compound, symmetry, system, method, remark, result
TiSi31, "I-43m, cubic", (100) face, r²SCAN, may be polar, surface energy σ 1.50 J/m²
Ta3YO9, "Pmc21, orthorhombic", -, r²SCAN, -, V/N 13.2 Å³/atom
In2RhLi, "Fm-3m, cubic", "(111) face, alternative termination", r²SCAN, -, surface energy σ 0.93 J/m²
BiGa27As26, "F-43m, cubic", -, r²SCAN, -, D_calc 5.39 g/cm3; energy relative to the most stable decomposition products 10 meV per atom; atomisation energy per atom 3.27 eV atom⁻¹
Sn2Mg2Th, "P4/mmm, tetragonal", (113) face, r²SCAN, -, surface energy σ 0.69 J/m²
ordered ZnSe0.0625S0.9375, "I-43m, cubic", (211) face, r²SCAN, may be polar, surface energy σ 0.92 J/m²
Os4LaB4, "P42/n, tetragonal", -, r²SCAN+rVV10, -, D_calc 13.55 g/cm3; energy relative to the most stable decomposition products -34 meV per atom; atomisation energy per atom 7.51 eV atom⁻¹; density of states at the Fermi level 0.68 per eV per atom
AlHfAu2, "Fm-3m, cubic", (110) face, r²SCAN+rVV10, -, surface energy σ 1.66 J/m²